Calculated properties

ωB97M-V//r²SCAN+rVV10 gives the ligand transfer F* + AlCl(CH3)2 → CH3* + AlFCl(CH3), which hands CH3 to a top Al atom (originally bonded to 5 F) on α-AlF3(11-20) (1.39 nm² cell) (remark: not checked against measurements) an energy of the most stable bound state found, relative to the separated reactants of -3.12 eV and an energy change from the most tightly bound state found to the separated products of 2.95 eV.